compound, space group, theory, remark, "E_mix (ref. KBi2 and RbBi2, both Fd-3m) [meV/atom]"
ordered K0.25Rb0.75Bi2, P-4m2, r2SCAN+D3(BJ), doubtful: it includes the strain energy of another functional's geometry, 0.576
ordered Rb0.5K0.5Bi2, I-4m2, r2SCAN+D3(BJ), doubtful: it includes the strain energy of another functional's geometry, 1.770